Computed values

CsB3H8 [Cmcm], holes
functional: r2SCAN + spin-orbit coupling
thermoelectric power at 600 K and a carrier density of 1e+18 cm⁻³: 824 μV K⁻¹
thermoelectric power at 600 K and a carrier density of 1e+19 cm⁻³: 626 μV K⁻¹
thermoelectric power at 600 K and a carrier density of 1e+20 cm⁻³: 427 μV K⁻¹
thermoelectric power at 600 K and a carrier density of 1e+21 cm⁻³: 227 μV K⁻¹

CdInPS [R3m], electrons
functional: HSE06 + spin-orbit coupling
thermoelectric power at 600 K and a carrier density of 1e+18 cm⁻³: -320 μV K⁻¹
thermoelectric power at 600 K and a carrier density of 1e+19 cm⁻³: -144 μV K⁻¹
thermoelectric power at 600 K and a carrier density of 1e+20 cm⁻³: -45 μV K⁻¹

yttrium orthoaluminate perovskite, electrons in the conduction band
functional: r2SCAN + spin-orbit coupling
thermoelectric power at 600 K and a carrier density of 1e+18 cm⁻³: -714 μV K⁻¹
thermoelectric power at 600 K and a carrier density of 1e+19 cm⁻³: -516 μV K⁻¹
thermoelectric power at 600 K and a carrier density of 1e+20 cm⁻³: -319 μV K⁻¹
thermoelectric power at 600 K and a carrier density of 1e+21 cm⁻³: -142 μV K⁻¹

AgScSe₂ [#164], positive charge carriers (holes)
functional: HSE06 + spin-orbit coupling
thermoelectric power at 600 K and a carrier density of 1e+18 cm⁻³: 462 μV K⁻¹
thermoelectric power at 600 K and a carrier density of 1e+19 cm⁻³: 273 μV K⁻¹
thermoelectric power at 600 K and a carrier density of 1e+20 cm⁻³: 147 μV K⁻¹
thermoelectric power at 600 K and a carrier density of 1e+21 cm⁻³: 110 μV K⁻¹

Ba₂P₇Cl [#11], positive charge carriers (holes)
functional: HSE06 + spin-orbit coupling
thermoelectric power at 600 K and a carrier density of 1e+18 cm⁻³: 633 μV K⁻¹
thermoelectric power at 600 K and a carrier density of 1e+19 cm⁻³: 435 μV K⁻¹
thermoelectric power at 600 K and a carrier density of 1e+20 cm⁻³: 243 μV K⁻¹
thermoelectric power at 600 K and a carrier density of 1e+21 cm⁻³: 72 μV K⁻¹

Zn₂InPN₄ [#31], electrons in the conduction band
functional: HSE06 + spin-orbit coupling
thermoelectric power at 600 K and a carrier density of 1e+18 cm⁻³: -424 μV K⁻¹
thermoelectric power at 600 K and a carrier density of 1e+19 cm⁻³: -232 μV K⁻¹
thermoelectric power at 600 K and a carrier density of 1e+20 cm⁻³: -81 μV K⁻¹

Ag₂Al₂TeSe₃ [#5], positive charge carriers (holes)
functional: r2SCAN + spin-orbit coupling
thermoelectric power at 600 K and a carrier density of 1e+18 cm⁻³: 680 μV K⁻¹
thermoelectric power at 600 K and a carrier density of 1e+19 cm⁻³: 483 μV K⁻¹
thermoelectric power at 600 K and a carrier density of 1e+20 cm⁻³: 296 μV K⁻¹
thermoelectric power at 600 K and a carrier density of 1e+21 cm⁻³: 140 μV K⁻¹

EuGe2-type strontium digermanide, electrons in the conduction band
functional: r2SCAN + spin-orbit coupling
remark: The undoped crystal's own electrons and holes change the coefficient by 10 μV/K or more up to 10²¹ per cm³ at 300 K, up to 10²¹ at 600 K and up to 10²¹ at 900 K, and the second set's often at heavier doping and lower temperature too. Those values hang on the overlap, and on giving electrons and holes the same relaxation time. r2SCAN can close a real gap. HSE06 gives these bands no gap
thermoelectric power at 600 K and a carrier density of 1e+18 cm⁻³: -31 μV K⁻¹
thermoelectric power at 600 K and a carrier density of 1e+19 cm⁻³: -32 μV K⁻¹
thermoelectric power at 600 K and a carrier density of 1e+20 cm⁻³: -39 μV K⁻¹
thermoelectric power at 600 K and a carrier density of 1e+21 cm⁻³: -58 μV K⁻¹

wolframite-type scandium tantalate, electrons in the conduction band
functional: HSE06 + spin-orbit coupling
thermoelectric power at 600 K and a carrier density of 1e+18 cm⁻³: -820 μV K⁻¹
thermoelectric power at 600 K and a carrier density of 1e+19 cm⁻³: -622 μV K⁻¹
thermoelectric power at 600 K and a carrier density of 1e+20 cm⁻³: -424 μV K⁻¹
thermoelectric power at 600 K and a carrier density of 1e+21 cm⁻³: -230 μV K⁻¹

AuI (gold(I) iodide) [#138], positive charge carriers (holes)
functional: HSE06 + spin-orbit coupling
thermoelectric power at 600 K and a carrier density of 1e+18 cm⁻³: 492 μV K⁻¹
thermoelectric power at 600 K and a carrier density of 1e+19 cm⁻³: 298 μV K⁻¹
thermoelectric power at 600 K and a carrier density of 1e+20 cm⁻³: 129 μV K⁻¹
thermoelectric power at 600 K and a carrier density of 1e+21 cm⁻³: 75 μV K⁻¹

Sr₃Se₂S [#71], electrons in the conduction band
functional: HSE06 + spin-orbit coupling
thermoelectric power at 600 K and a carrier density of 1e+18 cm⁻³: -578 μV K⁻¹
thermoelectric power at 600 K and a carrier density of 1e+19 cm⁻³: -381 μV K⁻¹
thermoelectric power at 600 K and a carrier density of 1e+20 cm⁻³: -192 μV K⁻¹
thermoelectric power at 600 K and a carrier density of 1e+21 cm⁻³: -58 μV K⁻¹

ScAlWO6 [P-31c], holes
functional: r2SCAN + spin-orbit coupling
thermoelectric power at 600 K and a carrier density of 1e+18 cm⁻³: 816 μV K⁻¹
thermoelectric power at 600 K and a carrier density of 1e+19 cm⁻³: 618 μV K⁻¹
thermoelectric power at 600 K and a carrier density of 1e+20 cm⁻³: 420 μV K⁻¹
thermoelectric power at 600 K and a carrier density of 1e+21 cm⁻³: 225 μV K⁻¹